First-principles data

PBEsol predicts that Ti2CoSi2 in P4/mbm has a near-Fermi-level density of states (DOS, window half-width ≈ 0.2 eV) of 0.508 states/eV per atom, a Hill shear modulus of 121.3 GPa, an aggregate Young's modulus Y (VRH) of 297.3 GPa, an elastic tensor component C$_{11}$ of 315.9 GPa, an elastic tensor component C$_{12}$ of 132.3 GPa and an elastic tensor component C$_{13}$ of 109.4 GPa.